- Ba5Ca2 (space group I4/mmm): r2SCAN meta-GGA per-atom electron population of the occupied Ba(5p) states 6.0, mean energy of the filled barium 5p states measured from the Fermi level -14.65 eV
- Ba3Ce2ThBi6 (space group C2/m): r2SCAN+rVV10 per-atom electron population of the occupied Ba(5p) states 6.0, mean energy of the filled barium 5p states measured from the Fermi level -13.36 eV, per-atom electron population of the occupied Ce(5d) states 2.1, per-atom electron population of the occupied Ce(4f) states 1.1, mean energy of the filled cerium 4f states measured from the Fermi level -0.52 eV, per-atom electron population of the occupied Th(6d) states 2.5
- Sc4Rh2PdSn (space group R-3m): r2SCAN meta-GGA per-atom electron population of the occupied Sn(5s) states 1.4, mean energy of the filled tin 5s states measured from the Fermi level -8.17 eV, per-atom electron population of the occupied Sn(5p) states 3.3, mean energy of the filled tin 5p states measured from the Fermi level -3.07 eV
- KNa2VBr6 (space group R3): r2SCAN+U+rVV10 per-atom electron population of the occupied K(3p) states 6.0, barycentre of the filled part of the K 3p band referenced to the valence band edge Ev -12.13 eV, per-atom electron population of the occupied V(3d) states 3.4, barycentre of the filled part of the V 3d band referenced to the valence band edge Ev -1.57 eV, per-atom electron population of the occupied Br(4p) states 5.6, barycentre of the filled part of the Br 4p band referenced to the valence band edge Ev -1.56 eV
- C23H15BrO (space group P21): r2SCAN+rVV10 per-atom electron population of the occupied Br(4p) states 5.0, barycentre of the filled part of the Br 4p band referenced to the valence band edge Ev -3.07 eV
- Cr3NiIr4 (space group I4/mmm): r2SCAN meta-GGA per-atom electron population of the occupied Cr(3d) states 5.0, mean energy of the filled chromium 3d states measured from the Fermi level -2.21 eV, per-atom electron population of the occupied Ni(3d) states 8.7, mean energy of the filled nickel 3d states measured from the Fermi level -2.27 eV, per-atom electron population of the occupied Ir(5d) states 7.9, mean energy of the filled iridium 5d states measured from the Fermi level -3.44 eV
- RbNbO(P2O7) (space group P21/c): r2SCAN meta-GGA per-atom electron population of the occupied Rb(4p) states 6.0, barycentre of the filled part of the Rb 4p band referenced to the valence band edge Ev -7.74 eV, per-atom electron population of the occupied Nb(4d) states 2.6, barycentre of the filled part of the Nb 4d band referenced to the valence band edge Ev -3.41 eV, per-atom electron population of the occupied P(3p) states 1.1, barycentre of the filled part of the P 3p band referenced to the valence band edge Ev -5.07 eV
- Na2Al2Se3 (space group C2/m): r2SCAN meta-GGA per-atom electron population of the occupied Al(3p) states 1.8, per-atom electron population of the occupied Se(4p) states 4.9, barycentre of the filled part of the Se 4p band referenced to the valence band edge Ev -2.79 eV
- Hf4AuIn (space group P4/mmm): r2SCAN meta-GGA per-atom electron population of the occupied Hf(5d) states 3.0, mean energy of the filled hafnium 5d states measured from the Fermi level -1.89 eV, per-atom electron population of the occupied Au(5d) states 9.5, mean energy of the filled gold 5d states measured from the Fermi level -5.49 eV, per-atom electron population of the occupied In(5s) states 1.1, mean energy of the filled indium 5s states measured from the Fermi level -6.08 eV
- K2Na2Gd4Nb2O13 (space group C2/c): r2SCAN meta-GGA per-atom electron population of the occupied K(3p) states 6.0, barycentre of the filled part of the K 3p band referenced to the valence band edge Ev -12.54 eV, per-atom electron population of the occupied Gd(5d) states 1.2, barycentre of the filled part of the Gd 5d band referenced to the valence band edge Ev -2.25 eV, per-atom electron population of the occupied Gd(4f) states 7.1, barycentre of the filled part of the Gd 4f band referenced to the valence band edge Ev -2.10 eV
- Ca4AsTe2Br (space group P2/m): r2SCAN+rVV10 per-atom electron population of the occupied As(4s) states 1.8, barycentre of the filled part of the As 4s band referenced to the valence band edge Ev -9.19 eV, per-atom electron population of the occupied As(4p) states 5.0, barycentre of the filled part of the As 4p band referenced to the valence band edge Ev -0.97 eV, per-atom electron population of the occupied Te(5s) states 1.8, barycentre of the filled part of the Te 5s band referenced to the valence band edge Ev -10.71 eV
- BaRh2IrGa4 (space group R-3m): r2SCAN meta-GGA per-atom electron population of the occupied Ga(4s) states 1.1, mean energy of the filled gallium 4s states measured from the Fermi level -6.84 eV, per-atom electron population of the occupied Ga(4p) states 2.2, mean energy of the filled gallium 4p states measured from the Fermi level -3.55 eV
- C9H12O4 (space group P-1): r2SCAN+rVV10 per-atom electron population of the occupied C(2p) states 2.7, barycentre of the filled part of the C 2p band referenced to the valence band edge Ev -4.79 eV, per-atom electron population of the occupied H(1s) states 0.7, barycentre of the filled part of the H 1s band referenced to the valence band edge Ev -5.29 eV, per-atom electron population of the occupied O(2p) states 4.6, barycentre of the filled part of the O 2p band referenced to the valence band edge Ev -4.74 eV
- K2TiOSe2 (space group C2/m): r2SCAN+rVV10 per-atom electron population of the occupied K(3p) states 6.0, barycentre of the filled part of the K 3p band referenced to the valence band edge Ev -12.85 eV, per-atom electron population of the occupied Ti(3d) states 2.4, barycentre of the filled part of the Ti 3d band referenced to the valence band edge Ev -2.63 eV, per-atom electron population of the occupied O(2p) states 4.8, barycentre of the filled part of the O 2p band referenced to the valence band edge Ev -3.87 eV
- Ti5Mo (space group P4/mmm): r2SCAN meta-GGA per-atom electron population of the occupied Ti(3d) states 2.9, mean energy of the filled titanium 3d states measured from the Fermi level -1.14 eV, per-atom electron population of the occupied Mo(4d) states 5.6, mean energy of the filled molybdenum 4d states measured from the Fermi level -1.86 eV
- YCu3Si2 (space group C2/m): r2SCAN meta-GGA per-atom electron population of the occupied Y(4d) states 2.3, mean energy of the filled yttrium 4d states measured from the Fermi level -2.55 eV, per-atom electron population of the occupied Cu(3d) states 9.7, mean energy of the filled copper 3d states measured from the Fermi level -3.56 eV, per-atom electron population of the occupied Si(3p) states 3.4, mean energy of the filled silicon 3p states measured from the Fermi level -3.45 eV
- CeCdSn2 (space group P4/mmm): r2SCAN meta-GGA per-atom electron population of the occupied Sn(5s) states 1.5, mean energy of the filled tin 5s states measured from the Fermi level -7.19 eV, per-atom electron population of the occupied Sn(5p) states 2.7, mean energy of the filled tin 5p states measured from the Fermi level -2.51 eV
- C11H12F3NO2 (space group P21): r2SCAN+rVV10 per-atom electron population of the occupied N(2p) states 3.7, barycentre of the filled part of the N 2p band referenced to the valence band edge Ev -5.71 eV, per-atom electron population of the occupied F(2p) states 5.1, barycentre of the filled part of the F 2p band referenced to the valence band edge Ev -6.14 eV
- CsLiAm2O4 (space group Cmcm): r2SCAN meta-GGA per-atom electron population of the occupied O(2p) states 4.9, mean energy of the filled oxygen 2p states measured from the Fermi level -3.85 eV
- TlAc3O3 (space group C2/m): r2SCAN+rVV10 per-atom electron population of the occupied Ac(5f) states 0.4, mean energy of the filled actinium 5f states measured from the Fermi level -3.73 eV, per-atom electron population of the occupied O(2p) states 4.6, mean energy of the filled oxygen 2p states measured from the Fermi level -4.50 eV
- SrCaInAl (space group F-43m): r2SCAN meta-GGA per-atom electron population of the occupied In(5s) states 1.6, mean energy of the filled indium 5s states measured from the Fermi level -5.27 eV, per-atom electron population of the occupied In(5p) states 2.7, mean energy of the filled indium 5p states measured from the Fermi level -1.41 eV, per-atom electron population of the occupied Al(3p) states 2.6, mean energy of the filled aluminum 3p states measured from the Fermi level -1.32 eV
- LaCuW2O8 (space group P-1): r2SCAN meta-GGA per-atom electron population of the occupied W(5d) states 3.1, barycentre of the filled part of the W 5d band referenced to the valence band edge Ev -6.29 eV, per-atom electron population of the occupied O(2p) states 4.8, barycentre of the filled part of the O 2p band referenced to the valence band edge Ev -4.71 eV
- FeNi2CuN (space group P4/mmm): r2SCAN meta-GGA per-atom electron population of the occupied N(2p) states 4.3, mean energy of the filled nitrogen 2p states measured from the Fermi level -6.94 eV
- KLiCd3O4 (space group Cm): r2SCAN meta-GGA per-atom electron population of the occupied K(3p) states 5.9, barycentre of the filled part of the K 3p band referenced to the valence band edge Ev -12.35 eV, per-atom electron population of the occupied Cd(4d) states 9.9, barycentre of the filled part of the Cd 4d band referenced to the valence band edge Ev -6.59 eV, per-atom electron population of the occupied O(2p) states 5.3, barycentre of the filled part of the O 2p band referenced to the valence band edge Ev -1.57 eV